Computed values

We ran r²SCAN+rVV10 on (Al, Ta)-codoped t-ZrO2 (P42/nmc) with dopants on 6.25% and 6.25% of cation sites, respectively (clamped to the polar phase's (001) plane at 0% biaxial strain, in its own lowest orientation, one quasi-random Zr28Al2Ta2O64 cell) (remark: the tetragonal cell is distorted, and is tetragonal only on average) and found that its effective CN of Al is 4.0, its mean bond length around Al is 1.807 angstrom, its effective CN of Zr is 6.3, its mean bond length around Zr is 2.131 angstrom, its effective CN of Ta is 6.0 and its mean bond length around Ta is 2.006 angstrom.
When gaseous SiH2(NH2) (name: amidodihydridosilicon) is calculated with ωB97X-D3(BJ), the Si–H interatomic distance (central atom to ligand) is 1.491 angstrom, the R_Si–N is 1.727 angstrom, the H–Si–H interatomic angle is 111 deg and the angle between the Si–H and Si–N bonds is 107 deg.
When Si2H6 on hydroxyl-covered monoclinic HfO2 (-111) with μ1-OH, bridging OH and H2O densities of 2.3, 2.3 and 2.3 nm⁻², respectively (coverage 0.76 per nm², intact) is calculated with r²SCAN+rVV10, the shortest adsorbate–surface H–Hf distance is 2.38 angstrom, the largest Δr(Si–H) upon adsorption is 0.011 angstrom and the largest-magnitude change in Si-Si bond length on adsorption (signed) is -0.003 angstrom.
When a Zn atom (bonded to 4 O; 2.09 Å from the defect) at an O vacancy (charge 0; the missing O was bonded to 1 Ga and 3 Zn; nearest metals Zn at 2.1 Å, Zn at 2.1 Å, Zn at 2.5 Å, Ga at 2.6 Å and Ga at 3.1 Å) in amorphous 1:3:6 indium-gallium-zinc oxide is calculated with HSE06 on r²SCAN geometries (remark: such values missed their lab check; a learned potential made the glass), the ⁶⁷Zn quadrupolar coupling constant C_Q is 41.3 MHz.
We ran rev-vdW-DF2 on r²SCAN+rVV10 geometries on single K atom on freestanding pristine monolayer GaSe (remark: the same calculation in r2SCAN+rVV10 missed its lab check) and found that its E_ads at the most favorable site, referenced to the isolated atom, positive for binding is 1.26 eV and its energy at the penetration transition state, referenced to the free atom is 1.59 eV.
When the mean line of the regular Ti atoms inside the electrode in a stack of TiN(001)/amorphous ZrO2/TiN(001) is calculated with PBEsol on r²SCAN geometries (remark: one small model of the interface; the stack has a lower, rebuilt form), the SD of the initial-state Ti 2p CLS over atomic sites is 0.03 eV.
We ran scalar-relativistic r²SCAN on the isolated neutral O–O diatomic system (lowest electronic state found, classical scattering by the repulsive part of the potential, O striking O at rest, by laboratory energy) (remark: not checked against measurements; the basis may hold a barely bound electron too tightly) and found that its nuclear stopping cross-section εn at an incident energy of 200 eV is 121 eV Å², its nuclear stopping cross-section εn at an incident energy of 600 eV is 209 eV Å², its nuclear stopping cross-section εn at an incident energy of 2000 eV is 295 eV Å² and its nuclear stopping cross-section εn at an incident energy of 6000 eV is 302 eV Å².
We ran ωB97M(2) with measured sublimation enthalpies on the reaction Rh(C2H4)2(acac)(g) + 9/2 CH3OH(g) → Rh(s) + Hacac(g) + 9/2 HCHO(g) + 4 CH4(g) (Hacac: acetylacetone (enol), acac: acetylacetonate) (remark: the same calculation in ωB97M-V missed its lab check) and found that its enthalpy of reaction at 298 K is -0.06 eV.